With r²SCAN, we obtain for hexagonal ordered Mo0.75W0.25N [P-6m2] (+1.6% strain applied along the [11-20] axis) a lowest optical phonon at the zone centre (negative if imaginary) of 114.8 cm⁻¹.

With r²SCAN, we obtain for trigonal CsPbO6I [P312] (external pressure of 5 GPa) a lowest optical phonon at the zone centre (negative if imaginary) of 75.25 cm⁻¹, a mean electronic relative permittivity of 3.325 and a long-wavelength refractive index (mean over directions) of 1.823.

Calculations on fluorite-type PtAl2 [Fm-3m] (-3.6% uniaxial strain along [001], other dimensions held) with MEAM (force field) yield a lowest optical phonon at the zone centre (negative if imaginary) of 351.1 cm⁻¹.

Calculations on tetragonal ordered Sn0.125Ge0.75Si0.125 [I-4] (+3% (001) biaxial strain, out-of-plane dimension fixed) with SevenNet-0 (machine-learned potential) yield a lowest optical phonon at the zone centre (negative if imaginary) of 67.00 cm⁻¹.

With GGA-PBEsol, we obtain for Ga2SeTe2 [Imm2] a lowest optical phonon at the zone centre (negative if imaginary) of 45.01 cm⁻¹.

With PET-MAD-S 1.6 (machine-learned potential), we obtain for MgGePAs [I212121] a lowest optical phonon at the zone centre (negative if imaginary) of 95.29 cm⁻¹.

Calculations on monoclinic TeSe2 [C2] ([010] axis strained by -3%, remaining dimensions unchanged) with rVV10 (remark: doubtful: it relaxed to a cell whose proportions differ from the given one's by over 8%) yield a lowest optical phonon at the zone centre (negative if imaginary) of 92.00 cm⁻¹.

Calculations on TaMo5 [P2/m] (-2% uniaxial strain along [100]) with GGA-PBEsol (remark: doubtful: it relaxed to a cell whose proportions differ from the given one's by over 8%) yield a lowest optical phonon at the zone centre (negative if imaginary) of 157.6 cm⁻¹.

With SevenNet-0 (machine-learned potential), we obtain for monoclinic Ga3AlPN3 [Pm] a lowest optical phonon at the zone centre (negative if imaginary) of 91.65 cm⁻¹.

Calculations on LaPtP [P-6m2] with GGA-PBEsol yield a lowest optical phonon at the zone centre (negative if imaginary) of 39.93 cm⁻¹.

Calculations on tetragonal LaTeBr [P4/nmm] (using the LaTeCl cell parameters) with PET-OMAD-S (machine-learned potential) yield a lowest optical phonon at the zone centre (negative if imaginary) of 45.31 cm⁻¹.

Calculations on tetragonal Cs2Li4Br5Cl [I-42m] (external pressure of 1.5 GPa) with PET-OMat-S+D3(BJ) (machine-learned potential) yield a lowest optical phonon at the zone centre (negative if imaginary) of 56.97 cm⁻¹.